DFT (PBEsol) predicts that HfRu2P2 (hafnium ruthenium phosphide) in I4/mmm (remark: without LO-TO splitting) has a highest phonon wavenumber at q = 0 (without LO–TO splitting) of 552 cm-1.